Simulation summary

CrAl4 in I4/m by r²SCAN => Al–Al nearest-neighbor distance 2.70 Å, nearest-neighbour Cr–Al distance 2.74 Å
Zr6Pt2P in P-62m by r²SCAN => nearest-neighbour Zr–P distance 2.69 Å, nearest-neighbour Zr–Pt distance 2.77 Å
cubic Mg6NPSb2 in #225 by r²SCAN => nearest-neighbour Mg–N distance 2.12 Å, nearest-neighbour Mg–P distance 2.47 Å, nearest-neighbour Mg–Sb distance 3.25 Å
tetragonal MgPt2Y in #123 by r²SCAN => nearest-neighbour Mg–Pt distance 2.89 Å, nearest-neighbour Y–Pt distance 2.89 Å
tetragonal Pt8V in #139 by r²SCAN => Pt–Pt nearest-neighbor distance 2.68 Å, nearest-neighbour V–Pt distance 2.71 Å
CaCu5Ge2 in Immm by r²SCAN => nearest-neighbour Cu–Ge distance 2.35 Å, nearest-neighbour Ca–Ge distance 3.00 Å
rhombohedral Cl6CsInK2 in #146 by r2SCAN+rVV10 => nearest-neighbour In–Cl distance 2.53 Å, nearest-neighbour K–Cl distance 3.03 Å, nearest-neighbour Cs–Cl distance 3.29 Å
Rb5Np2Cl12 in P-1 by r2SCAN+U => nearest-neighbour Np–Cl distance 2.68 Å, nearest-neighbour Rb–Cl distance 3.14 Å